Cu(111) (clean surface), reaction [C4H9S]* + Ru(chd)(CO)3 → [C4H9S]Ru(chd)(CO)2* + CO (Ru(chd)(CO)3 = tricarbonyl(1,3-cyclohexadiene)ruthenium) at a full inhibitor layer of butanethiol (bound by BuSH → C4H9S* + ½ H2; 6.1 per nm²), less one molecule per cell,, 1.48 nm² supercell
functional: r²SCAN+rVV10
remark: not checked against measurements; from a constrained structure, not a true saddle
transition-state energy relative to the separated reactants: 2.57 eV
ΔE‡ (from the adsorbed state): 3.17 eV

F-terminated TiN(111) (a full F monolayer on the sites of the next N layer), reaction MoOCl4 → MoCl4* + O* (in which further bonds part too), 0.93 nm² supercell
functional: r²SCAN+rVV10
remark: not checked against measurements; other bonds change too; the path was followed in a higher electronic state
ΔE_rxn (separated reactants → adsorbed products, surface annealed): -2.76 eV

a-SiO2 (4.1 OH/nm²), tricarbonyl(trimethylenemethane)ruthenium adsorbed on a full inhibitor layer of 1,3-diisopropylimidazol-2-ylidene (bound by IiPr + H* → C9H17N2*; 0.7 per nm²), 1.45 nm² periodic slab, gas held at 10 Pa
functional: transition-state theory on r²SCAN+rVV10
remark: not checked against measurements; one patch of a glass that a learned potential made; the slab has a lower form; with estimated vibrations
log10 of the equilibrium fractional coverage by the intact molecule at 250 °C, ignoring reactions: -8.0

a-HfO2 (6.7 OH/nm²), reaction [CH3S]* + HfCl4 → Cl* + [CH3S]HfCl3 at a full inhibitor layer of methanethiol (bound by MeSH + OH* → CH3S* + H2O; 3.3 per nm²), less one molecule per cell,, 1.19 nm² supercell
functional: optB88-vdW//r²SCAN+rVV10
remark: not checked against measurements; from a constrained structure, not a true saddle; one patch of a glass that a learned potential made; the true top may be higher
transition-state energy relative to the separated reactants: -0.82 eV

Si(100)-(2×1) with one Si–NH2 and one Si–H per dimer and all Si–NH2 sites along the same edge of the row, reaction Si-H* + MoCl5 → Si-Cl* + MoHCl4 at a full inhibitor layer of butanethiol (bound by BuSH + NH2* → C4H9S* + NH3; 3.4 per nm²), less one molecule per cell,, 1.18 nm² supercell
functional: HSE06-D3(BJ)//r²SCAN+rVV10
remark: not checked against measurements
energy change of reaction from isolated reactants to adsorbed products: -1.22 eV
reaction energy between isolated reactants and isolated products: -0.35 eV

O-Ru(dmpd)*-decorated amorphous Ta2O5 (4.7 OH per nm²), made by O-H* + Ru(dmpd)2 → O-Ru(dmpd)* + Hdmpd, reaction Ru(dmpd)* + H2 → RuH* + Hdmpd, 1.27 nm² periodic slab, gas held at 10 Pa
functional: transition-state theory on ωB97M-V//r²SCAN+rVV10
remark: not checked against measurements; one patch of a glass that a learned potential made; the precursor's own reaction is doubtful; the reference surface relaxed to a lower form; the slab has a lower form
Arrhenius activation energy for product desorption into the gas phase at 250 °C: 3.27 eV
log10 of the rate coefficient for desorption of the gaseous product in s⁻¹ at 250 °C: -11.3

bare Ru(0001), RuO4 adsorbed on a full inhibitor layer of butyltrihydroxysilane (bound by Si(nBu)(OH)3 → SiC4H11O3* + ½ H2; 5.1 per nm²), 1.57 nm² cell, gas at 10 Pa
functional: transition-state theory on optB88-vdW//r²SCAN+rVV10
remark: not checked against measurements; the adsorbed precursor is ionized, so this holds only at about one per cell; with estimated vibrations
log10 of the equilibrium fractional coverage by the intact molecule at 250 °C, ignoring reactions: -3.2

amorphous MoO3 with 4.1 × 10¹⁴ OH/cm² (model of Mo native oxide), MoO2Cl2 adsorbed on a full inhibitor layer of ethanol (bound by EtOH + OH* → C2H5O* + H2O; 3.4 per nm²), less one molecule per cell,, 1.46 nm² periodic slab, gas held at 10 Pa
functional: transition-state theory on HSE06-D3(BJ)//r²SCAN+rVV10
remark: not checked against measurements; one patch of a glass that a learned potential made; with estimated vibrations
log10 of the equilibrium fractional coverage by the intact molecule at 400 °C, ignoring reactions: -8.8

bare W(110), reaction Mo(cht)(CO)3 → Mo(cht)(CO)2* + CO* (Mo(cht)(CO)3 = tricarbonyl(cycloheptatriene)molybdenum) at a full inhibitor layer of butylphosphonic acid (bound by BuPO3H2 → PC4H10O3* + ½ H2; 5.4 per nm²), 1.48 nm² cell, gas at 10 Pa
functional: transition-state theory on optB88-vdW//r²SCAN+rVV10
remark: not checked against measurements; a structure isn't fully relaxed; from a constrained structure, not a true saddle; the final products' energy is unknown; with estimated vibrations
log10 of net reaction events per site per second at 150 °C, disregarding competing reactions: -98.0
log10 of net reaction events per site per second at 250 °C, disregarding competing reactions: -80.1
log10 of net reaction events per site per second at 350 °C, disregarding competing reactions: -68.0

hydroxylated monoclinic ZrO2 (-111) surface with a bridging OH density of 4.5 nm⁻², (2,4-dimethylpentadienyl)(ethylcyclopentadienyl)ruthenium adsorbed, 1.33 nm² periodic slab, gas held at 10 Pa
functional: transition-state theory on ωB97M-V//r²SCAN+rVV10
remark: not checked against measurements
log10 of the equilibrium fractional coverage by the intact molecule at 250 °C, ignoring reactions: -4.0

amorphous Al2O3 with 7.2 OH per nm², reaction [C6H5FN]* + MoCl5 → Cl* + [C6H5FN]MoCl4 at a full inhibitor layer of FC6H4NH2 (bound by FC6H4NH2 + OH* → C6H5NF* + H2O; 3.6 per nm²), 1.11 nm² cell
functional: optB88-vdW//r²SCAN+rVV10
remark: not checked against measurements; from a constrained structure, not a true saddle; one patch of a glass that a learned potential made; the adsorbed precursor is ionized, so this holds only at about one per cell; the constraint may raise the top; the slab has a lower form
ΔE‡ (from the adsorbed state): 1.52 eV

Mo(110) (clean surface), dicarbonyl(methylcyclopentadienyl)(nitrosyl)molybdenum adsorbed on a full inhibitor layer of aniline (bound by aniline → C6H6N* + ½ H2; 2.6 per nm²), less one molecule per cell,, 1.54 nm² supercell
functional: transition-state theory on optB88-vdW//r²SCAN+rVV10
remark: not checked against measurements; the adsorbed molecule has taken so much charge that it has all but reacted; with estimated vibrations
Arrhenius desorption activation energy of the intact molecule at 250 °C: 5.68 eV
log10 of the molecular desorption rate constant in s⁻¹ at 150 °C: -46.3
log10 of the molecular desorption rate constant in s⁻¹ at 250 °C: -33.4
log10 of the molecular desorption rate constant in s⁻¹ at 350 °C: -24.6